First-principles data

Q: What does LAK give for TiTaN<sub>2</sub> in #174 (remark: doubtful: it includes the strain energy of another functional's geometry)?
A: The ΔH<sub>f</sub> is -1.43 eV per atom.

Task: estimate the MACE-MPA-0 (machine-learned potential) result for Ba2LaCu2VO8 in P4/mmm.
Answer: average volume per atom 13.4 Å^3/atom

Q: What does PBEsol give for LaO in #225 (constrained to the CeO lattice)?
A: The average electron speed at the Fermi level is 7.962 10⁵ m/s, the arithmetic mean of the Voigt and Reuss shear moduli is 82.90 GPa, the Young's modulus (Voigt–Reuss–Hill average) is 221.1 GPa, the C<sub>11</sub> is 451.0 GPa, the C<sub>12</sub> is 107.0 GPa and the C<sub>44</sub> is 48.42 GPa.

Task: estimate the PBEsol result for m-HfO<sub>2</sub> (+1.5% (001) biaxial strain).
Answer: conduction-band effective mass 1.32 m₀